Calculated properties

BaMg4Ga2Si [P4/mmm]
functional: DFT-PBEsol
remark: without LO-TO splitting
highest phonon wavenumber at q = 0 (without LO–TO splitting): 282 1/cm